Computed values

crystal & symmetry & system & method & surface energy γ [J m-2] \\
\hline
Ta3Ni7 & P-1 & (100) surface, no spin & r²SCAN & 2.76 \\